Calculated properties

formula & symmetry & functional & remark & net moment [μB per atom] \\
\hline
palladium ruthenium fluoride (PdRuF$_{8}$) & Imm2, #44 & DFT (PBE) & - & 0.20 \\
C1 F2 Mo2 & P$\bar{3}$m1, #164 & r2SCAN+rVV10 & - & 0.00 \\
lanthanum magnesium palladium germanide (La$_{4}$Mg$_{2}$PdGe$_{3}$) & Immm, #71 & r2SCAN meta-GGA & - & 0.00 \\
Nb$_{3}$Fe$_{8}$Al$_{9}$ intermetallic & P4/mmm, #123 & r2SCAN meta-GGA & - & 0.00 \\
Rb2NbVH6 & P-3m1, no. 164 & r2SCAN+rVV10 & - & 0.00 \\
Cs2LuInCl6 & I4/m & r2SCAN+rVV10 & - & 0.00 \\
H3 O3 Pu1 & P6$_{3}$, #173 & r2SCAN+rVV10 & the magnetic order is undecided & 0.71 \\
nickel aluminum telluride (Ni$_{6}$AlTe$_{2}$) & I4mm, #107 & r2SCAN meta-GGA & - & 0.00 \\
TlTiF5 & I212121 & r2SCAN+U & - & 0.00 \\
Cu2 I1 O6 & P2/m, #10 & r2SCAN+rVV10 & - & 0.00 \\
SiP2 & Pnnm & r2SCAN+rVV10 & - & 0.00 \\
beryllium aluminum sulfide (BeAl$_{2}$S$_{4}$) & Fd$\bar{3}$m, #227 & r2SCAN+rVV10 & - & 0.00 \\
Br1 S1 Ti1 & F$\bar{4}$3m, #216 & r2SCAN+rVV10 & - & 0.00 \\
lanthanum manganese technetium oxide (La$_{2}$MnTcO$_{6}$) & P2$_{1}$/c, #14 & r2SCAN+U & - & 0.20 \\
Se1 Si1 Th1 & I4/mmm, #139 & r2SCAN meta-GGA & - & 0.00 \\
YFeCo$_{2}$ intermetallic & R$\bar{3}$m, #166 & DFT (PBE) & - & 1.12 \\
C1 O2 Ti3 & Immm, #71 & DFT (PBE) & - & 0.00 \\
BaAu$_{3}$ intermetallic & P6$_{3}$/mmc, #194 & DFT (PBE) & - & 0.00 \\
silver iron fluoride (AgFeF$_{3}$) & Cmmm, #65 & r2SCAN+U & - & 0.00 \\
Pb2IF3 & P-3m1 & DFT (PBE) & - & 0.00 \\
rubidium manganese chloride (RbMn$_{2}$Cl$_{6}$) & I$\bar{4}$m2, #119 & r2SCAN+U & - & 1.00 \\
uranium platinum boride (UPt$_{2}$B) & P6$_{2}$22, #180 & r2SCAN meta-GGA & - & 0.00 \\
ilmenite NaSbO$_{3}$ & R$\bar{3}$, #148 & DFT (PBEsol) & - & 0.00 \\
thallium cobalt chloride (TlCoCl$_{3}$) & R$\bar{3}$c, #167 & HSE06 hybrid DFT & - & 0.00 \\